With r2SCAN, we obtain for Sr2Pt4Zn3Sn in P-4m2 a reflectivity (450 nm) of 54 %, a reflectivity (550 nm) of 63 %, a reflectivity (633 nm) of 62 % and a reflectivity (650 nm) of 64 %.
Calculations on Ti4Ru5Ga in P4/mmm with r2SCAN yield a reflectivity (450 nm) of 61 %, a reflectivity (550 nm) of 58 %, a reflectivity (633 nm) of 57 % and a reflectivity (650 nm) of 56 %.
Calculations on Ca3AuIn3Sn2 in P-62m with r2SCAN yield a reflectivity (450 nm) of 53 %, a reflectivity (550 nm) of 63 %, a reflectivity (633 nm) of 63 % and a reflectivity (650 nm) of 63 %.
Calculations on Sr2Au7Ga2 in C2/m with r2SCAN yield a reflectivity (450 nm) of 58 %, a reflectivity (550 nm) of 65 %, a reflectivity (633 nm) of 68 % and a reflectivity (650 nm) of 69 %.
With r2SCAN, we obtain for CaSc4Cu5 in P4/mmm a reflectivity (450 nm) of 31 %, a reflectivity (550 nm) of 43 %, a reflectivity (633 nm) of 52 % and a reflectivity (650 nm) of 52 %.
Calculations on CaInBi in Pnma with r2SCAN+rVV10 yield a reflectivity (450 nm) of 54 %, a reflectivity (550 nm) of 53 %, a reflectivity (633 nm) of 54 % and a reflectivity (650 nm) of 54 %.
With r2SCAN, we obtain for PdCu3Ga8 in Pm-3m a reflectivity (450 nm) of 76 %, a reflectivity (550 nm) of 64 %, a reflectivity (633 nm) of 62 % and a reflectivity (650 nm) of 64 %.
With r2SCAN, we obtain for HfPt9Zn2 in P4/mmm a reflectivity (450 nm) of 67 %, a reflectivity (550 nm) of 60 %, a reflectivity (633 nm) of 54 % and a reflectivity (650 nm) of 53 %.
Calculations on GaAl in I41/amd with r2SCAN yield a reflectivity (450 nm) of 93 %, a reflectivity (550 nm) of 93 %, a reflectivity (633 nm) of 92 % and a reflectivity (650 nm) of 91 %.
Calculations on PrZnSn in P63/mmc with r2SCAN yield a reflectivity (450 nm) of 50 %, a reflectivity (550 nm) of 47 %, a reflectivity (633 nm) of 51 % and a reflectivity (650 nm) of 52 %.
Calculations on HfFe3B2 in P6/mmm with r2SCAN yield a reflectivity (450 nm) of 45 %, a reflectivity (550 nm) of 56 %, a reflectivity (633 nm) of 58 % and a reflectivity (650 nm) of 58 %.
Calculations on TiVMo2 in P4/mmm with r2SCAN yield a reflectivity (450 nm) of 56 %, a reflectivity (550 nm) of 58 %, a reflectivity (633 nm) of 58 % and a reflectivity (650 nm) of 58 %.
Calculations on Sr3Zn2In2 in C2/m with r2SCAN yield a reflectivity (450 nm) of 48 %, a reflectivity (550 nm) of 56 %, a reflectivity (633 nm) of 65 % and a reflectivity (650 nm) of 66 %.
Calculations on MoRu3 in Pmmn with r2SCAN yield a reflectivity (450 nm) of 67 %, a reflectivity (550 nm) of 64 %, a reflectivity (633 nm) of 64 % and a reflectivity (650 nm) of 65 %.
Calculations on ScMgAg2 in P4/mmm with r2SCAN yield a reflectivity (450 nm) of 48 %, a reflectivity (550 nm) of 55 %, a reflectivity (633 nm) of 52 % and a reflectivity (650 nm) of 52 %.
With r2SCAN, we obtain for Sc2PdZn16 in R3m a reflectivity (450 nm) of 57 %, a reflectivity (550 nm) of 54 %, a reflectivity (633 nm) of 54 % and a reflectivity (650 nm) of 55 %.